First-principles data

LDA against the same mixture predicts that CrB3P5 (space group P3m1) (compare: mixture) has a ΔE_LDA vs. competing-phase mixture of 37 meV atom⁻¹.

LDA against the same mixture predicts that tetragonal MnCuAs (space group P4/nmm, no. 129) (compare: mixture) has a ΔE_LDA vs. competing-phase mixture of 134 meV atom⁻¹.

LDA against the same mixture predicts that CuMnF₄ (space group I4/mcm, no. 140) (compare: mixture) has a ΔE_LDA vs. competing-phase mixture of -24 meV atom⁻¹.

LDA against the same mixture gives BaMnON (space group P4/nmm, no. 129) (compare: mixture) a ΔE_LDA vs. competing-phase mixture of 41 meV atom⁻¹.